First-principles data

compound  symmetry  method  result
Sr3Mn2AlO9  P-3m1, no. 164  r²SCAN+U  4d-projected local density of states at the Fermi level per eV per strontium atom 0.026; 3d-projected local density of states at the Fermi level per eV per manganese atom 0.013; 3p-projected local density of states at the Fermi level per eV per aluminum atom 0.004; 2p-projected local density of states at the Fermi level per eV per oxygen atom 0.46
ZrRu4Si2  Pnma, no. 62  r2SCAN  4d-projected local density of states at the Fermi level per eV per zirconium atom 0.14; 4d-projected local density of states at the Fermi level per eV per ruthenium atom 0.32; 3p-projected local density of states at the Fermi level per eV per silicon atom 0.028
CrCoRh  Cmcm, no. 63  r2SCAN  3d-projected local density of states at the Fermi level per eV per chromium atom 0.65; 3d-projected local density of states at the Fermi level per eV per cobalt atom 1.04; 4d-projected local density of states at the Fermi level per eV per rhodium atom 0.52
VW  P4/nmm, no. 129  r2SCAN  3d-projected local density of states at the Fermi level per eV per vanadium atom 1.04; 5d-projected local density of states at the Fermi level per eV per tungsten atom 0.51